Al2TeSe in P-6m2 by LDA+SOC -> E_form -0.47 eV/atom
rhombohedral ordered Ga0.6Al0.4P0.4As0.6 in #160 by PET-OMat-S (machine-learned potential) -> E_form -0.44 eV/atom
Ta3MoWC5 in Imm2 by DFT-r2SCAN -> E_form -0.38 eV/atom
monoclinic Al4Ni3 in #12 by AM05 (remark: doubtful: it includes the strain energy of another functional's geometry) -> E_form -0.33 eV/atom
tetragonal ordered SrZr0.5Ti0.5O3 in #87 by DFT-r2SCAN -> E_form -3.51 eV/atom
cubic InLa2Sr in #225 by PBE+D3(BJ)+SOC (remark: doubtful: it includes the strain energy of another functional's geometry) -> E_form -0.13 eV/atom
orthorhombic Si3GeSn2 in #44 by PET-OMat-S (machine-learned potential) -> E_form 0.13 eV/atom
Sb4S3Se3 in Pmn21, sheet, 1 layer by DFT (LDA) (remark: doubtful: it includes the strain energy of another functional's geometry) -> E_form -0.19 eV/atom
PdF4 in I41md by DFT-r2SCAN (remark: doubtful: it includes the strain energy of another functional's geometry) -> E_form -1.36 eV/atom
MgZnSn6O8, sheet by MACE-MPA-0+D3(BJ) (machine-learned potential) -> E_form -1.43 eV/atom
monoclinic YLaC2I2 in #8, 2D sheet, 1-layer by PBE+D3(BJ) -> E_form -1.04 eV/atom
orthorhombic Pd3TaTi2Ge3 in #38 by PET-OMat-S (machine-learned potential) -> E_form -0.57 eV/atom
tetragonal TaRhO4 in #109 by DFT-PBEsol -> E_form -2.01 eV/atom
Ag2CuSn in Pmn21 by DFT-PBEsol (remark: doubtful: it includes the strain energy of another functional's geometry) -> E_form 0.08 eV/atom
In4AsN2Sb in Pmm2 by PBEsol+D3(BJ) (remark: doubtful: it includes the strain energy of another functional's geometry) -> E_form 0.20 eV/atom
CoCuSi2 in Pmn21 by DFT-PBE -> E_form -0.21 eV/atom
orthorhombic ordered Al0.25In0.75P0.5As0.25Sb0.25 in #25 by DFT-PBE -> E_form -0.23 eV/atom
tetragonal AlNiCu in #107 by DFT-PBEsol (remark: doubtful: it includes the strain energy of another functional's geometry) -> E_form -0.35 eV/atom
trigonal ordered InSe0.5S0.5 in #164 by PBEsol+D3(BJ) (remark: doubtful: it includes the strain energy of another functional's geometry) -> E_form -0.49 eV/atom
Sc2InN3 in Pmmm by DFT (LDA) (remark: doubtful: it includes the strain energy of another functional's geometry) -> E_form -1.49 eV/atom
cubic PbZn in #221 by DFT-PBE -> E_form 0.17 eV/atom
GaIn5Te2Se4, 2D sheet by AM05 -> E_form -0.45 eV/atom
BaSrTiSnO6 in I-4 by DFT-PBEsol -> E_form -2.80 eV/atom
PbCsBrCl2 perovskite in #123 by DFT (LDA) -> E_form -1.59 eV/atom
orthorhombic VTaP2 in #44 by DFT-PBE -> E_form -0.88 eV/atom
chalcopyrite silver aluminum selenide in #122 by DFT-r2SCAN (remark: doubtful: it includes the strain energy of another functional's geometry) -> E_form -0.74 eV/atom
rhombohedral GeBiSbTe4 in #160 by DFT (LDA) -> E_form -0.12 eV/atom
monoclinic ReMoSe4 in #8 by DFT (LDA) (remark: doubtful: it includes the strain energy of another functional's geometry) -> E_form -0.44 eV/atom
monoclinic LaNbO4 (lanthanum niobate) in #13 by SCAN (remark: doubtful: it includes the strain energy of another functional's geometry) -> E_form -3.41 eV/atom
monoclinic TaHf3S3Se5 in #6, 2D sheet, 1-layer by PBE+D3(BJ) -> E_form -1.21 eV/atom
trigonal PtPd3Te4 in #164 by DFT (LDA) (remark: doubtful: it includes the strain energy of another functional's geometry) -> E_form -0.34 eV/atom
tetragonal WRbN2F in #123 by PET-MAD-S 1.6 (machine-learned potential) -> E_form -0.94 eV/atom